S at the Σ9 (221)[1-10] symmetric tilt grain boundary in fcc Ir, substituting for Ir 1.9 Å from the boundary plane, one solute atom per 0.89 nm² by r2SCAN (remark: this method missed its lab check) => energy change on moving the solute from a substitutional site in bulk Ir to the segregation site -0.61 eV